Calculated properties

DFT (r2SCAN) predicts that Bi11 Gd1 O30 S6 (#1) (remark: the magnetic order is undecided) has a largest atomic moment of 6.88 μB, a magnetisation of 0.12 T and a lead of parallel spins over the best other order of 0.0 meV per magnetic atom. DFT (r2SCAN) gives As2 Co5 (#185) a largest atomic moment of 1.52 μB, a magnetisation of 0.79 T, a size of the spin polarisation at Fermi level of 44 % and a lead of parallel spins over the best other order of 22 meV per magnetic atom. r2SCAN+U predicts that Ba2Cu3O5 (Cmmm) has a largest atomic moment of 0.57 μB, a magnetisation of 0.00 T and a lead of parallel spins over the best other order of -162 meV per magnetic atom. DFT (r2SCAN) predicts that Co1 Mo1 N2 (#194) has a largest atomic moment of 2.26 μB, a magnetisation of 0.00 T and a lead of parallel spins over the best other order of -79 meV per magnetic atom. r2SCAN+rVV10 gives Ca2 La3 Si3 (#193) a largest atomic moment of 0.06 μB, a magnetisation of 0.00 T and a size of the spin polarisation at Fermi level of 0.00 %. DFT (r2SCAN) predicts that Mo7 Se8 (#2) (remark: the magnetic order is undecided) has a largest atomic moment of 1.71 μB, a magnetisation of 0.08 T, a size of the spin polarisation at Fermi level of 43 % and a lead of parallel spins over the best other order of 1 meV per magnetic atom. DFT (r2SCAN) predicts that Gd4NiSi3O13 (P63) (remark: the magnetic order is undecided) has a largest atomic moment of 6.91 μB, a magnetisation of 0.09 T and a lead of parallel spins over the best other order of -1 meV per magnetic atom. DFT (r2SCAN) gives Co2 Ga1 Ge1 (#31) a largest atomic moment of 1.32 μB, a magnetisation of 0.00 T, a size of the spin polarisation at Fermi level of 0.00 % and a lead of parallel spins over the best other order of -7 meV per magnetic atom.